DFT results

formula & symmetry & method & bulk modulus [GPa] \\
\hline
La4SeSiTe2 & P2/m, #10 & r2SCAN+rVV10 & 63 \\